Within rev-vdW-DF2, W₂ZrMoS₈ (Pmm2, orthorhombic) is found to have a volume per atom of 18.9 Å³ per atom.
Within GGA-PBEsol, MoRu₇ (P6̄m2, hexagonal) is found to have a volume per atom of 13.6 Å³ per atom.
BaSr3Ni2O8 (Amm2) was studied in PET-OMat-S (machine-learned potential), where its volume per atom equals 14.0 Å³ per atom.
Within r²SCAN, Pt₆Al₇InSi (P1, triclinic) is found to have a volume per atom of 16.3 Å³ per atom.
Within SevenNet-0 (machine-learned potential), Nb3WNi4Ge4 (Pm) is found to have a volume per atom of 14.3 Å³ per atom.
Within r²SCAN, Pt₅Cu₇ (C2/m, monoclinic) is found to have a volume per atom of 13.3 Å³ per atom.
Within r²SCAN, Ir5Al6 (Immm) is found to have a volume per atom of 14.3 Å³ per atom.
Sc₄CSeS₂ (I4/mmm, tetragonal) was studied in r²SCAN, where its volume per atom equals 17.3 Å³ per atom.
La₃RhIn₄ (Im3̄m, cubic) was studied in GGA-PBEsol, where its volume per atom equals 26.5 Å³ per atom.
Within HSE, NiIrCu₁₂ (P1̄, triclinic) is found to have a volume per atom of 12.0 Å³ per atom.
Mg3Y3Hg3Tl2In (Imm2) was studied in r²SCAN, where its volume per atom equals 23.8 Å³ per atom.
Within r²SCAN+SOC, Nb₂Rh (I4/mcm, tetragonal) is found to have a volume per atom of 17.1 Å³ per atom.